Simulation summary

## baddeleyite (O2Zr), Ca_Zr, global-minimum configuration found for each charge state
DD-r2SCAN results
remark: a doubtful state; not checked against measurements
E(0/2−) - E_VBM: 1.58 eV
pressure coefficient of the (0/-2) charge transition level with respect to the valence band edge: 13 meV/GPa
d(EC − ET)/dp, 0/-2 level: -11 meV/GPa

## Sb on W's site in free-standing monolayer 2H-WSe2
r2SCAN+rVV10 results
remark: such values missed their lab check
E(+/0) - E_VBM: -0.03 eV
E_CBM - E(+/0): 1.73 eV
position of the +1/0 defect transition level relative to E_vac: -5.38 eV
E(0/−) - E_VBM: 0.88 eV
E_CBM - E(0/−): 0.82 eV
position of the 0/-1 defect transition level relative to E_vac: -4.47 eV

## 2H-MoTe2 (P6_3/mmc), As_Mo
HSE06 hybrid DFT results
remark: this method missed its lab check
E(+/0) - E_VBM: 0.17 eV
E_CBM - E(+/0): 1.04 eV
E(0/−) - E_VBM: 0.65 eV
E_CBM - E(0/−): 0.56 eV

## F_Se defect in a free-standing 1T-HfSe2 monolayer
r2SCAN+rVV10 + SOC results
remark: a shallow level, mostly set by the cell's size; depends on the cell's size; such values missed their lab check
E(+/0) - E_VBM: 0.62 eV
E_CBM - E(+/0): 0.17 eV
position of the +1/0 defect transition level relative to E_vac: -5.10 eV

## bixbyite In2O3 (Ia-3), F_O–C_O complex, global-minimum configuration found for each charge state
r2SCAN meta-GGA results
remark: its two charges lie on unlike sites or axes; one charge would lose its carrier to a band; not checked against measurements
E(+/−) - E_VBM: 1.75 eV
pressure coefficient of the (+1/-1) charge transition level with respect to the valence band edge: 10 meV/GPa
d(EC − ET)/dp, +1/-1 level: 24 meV/GPa

## hexagonal CdSe, In_Cd
HSE06 + a hydrogenic model with r2SCAN's band mass results
remark: spin-orbit coupling matters here, and is left out; this method missed its lab check
E(+/0) - E_VBM: 1.57 eV
E_CBM - E(+/0): 0.02 eV

## γ-InSe, Mo_i
HSE06 hybrid DFT results
remark: a lower state may be missing; less sure for a partly filled d or f shell; this method missed its lab check
E(2+/+) - E_VBM: 0.75 eV
E_CBM - E(2+/+): 0.40 eV

## monoclinic HfO2 (P2_1/c), N_O, Wyckoff 4e, neighbour shell 3 × Hf + 1 × O, d_avg = 2.19 Å
HSE06 hybrid DFT results
remark: the host's gap may be too narrow; not checked against measurements
E(4+/3+) - E_VBM: 1.18 eV
E_CBM - E(4+/3+): 4.50 eV
E(0/−) - E_VBM: 2.15 eV
E_CBM - E(0/−): 3.54 eV

## anatase TiO2 (I41/amd), vacancy of Ti, in its lowest form at each charge
HSE06 hybrid DFT results
remark: a doubtful state; not checked against measurements
E(0/4−) - E_VBM: 1.87 eV

## AlN, Si_i
HSE06 hybrid DFT results
remark: a lower state may be missing; the guest may have taken a host atom's site; the host's gap may be too narrow; this method missed its lab check
E(4+/2+) - E_VBM: 2.25 eV
E_CBM - E(4+/2+): 3.34 eV

## B on S's site in free-standing monolayer 1T-SnS2
r2SCAN+rVV10 + SOC results
remark: the same atoms are lower as another defect; such values missed their lab check
E(2+/+) - E_VBM: 0.03 eV
E_CBM - E(2+/+): 1.93 eV
position of the +2/+1 defect transition level relative to E_vac: -7.08 eV
E(+/−) - E_VBM: 1.16 eV
E_CBM - E(+/−): 0.79 eV
position of the +1/-1 defect transition level relative to E_vac: -5.95 eV

## AsGa, P_Ga, spin magnetic moments of 1 and 0 μB in charge states +1 and 0, respectively, metastable in charge state 0
HSE06 hybrid DFT results
remark: the same atoms are lower as another defect
E(+/0) - E_VBM: 0.99 eV
E_CBM - E(+/0): 0.35 eV

## corundum (Al2O3), V_O, global-minimum configuration found for each charge state
DD-r2SCAN results
remark: not checked against measurements
E(+/0) - E_VBM: 5.23 eV
pressure coefficient of the (+1/0) charge transition level with respect to the valence band edge: -11 meV/GPa
d(EC − ET)/dp, +1/0 level: 61 meV/GPa

## Zn on Ge's site in free-standing monolayer GeS (puckered)
r2SCAN+rVV10 results
remark: an unsure charge correction; such values missed their lab check
E(−/2−) - E_VBM: 2.50 eV
E_CBM - E(−/2−): -0.52 eV
position of the -1/-2 defect transition level relative to E_vac: -2.84 eV

## C-type O3Y2, W_i
G₀W₀@r2SCAN + r2SCAN relaxation energies results
remark: a lower state may be missing; spin-orbit coupling matters here, and is left out; less sure for a partly filled d or f shell; the host's gap may be too narrow; not converged with the cell's size; not checked against measurements
E(+/0) - E_VBM: 4.49 eV

## greenockite (CdS), P_S
HSE06 hybrid DFT results
remark: a charge may not be stable; not checked against measurements
E(+/0) - E_VBM: 0.62 eV
E_CBM - E(+/0): 1.61 eV
E(0/−) - E_VBM: 0.81 eV
E_CBM - E(0/−): 1.42 eV
experiment: CdS (P63mc): defect level above the valence band = 0.78 eV (for P, deep acceptor, substitutional), defect level above the valence band = 0.13 eV (for P, acceptor, activation energy, P-ion-implanted n-type CdS, residual damage)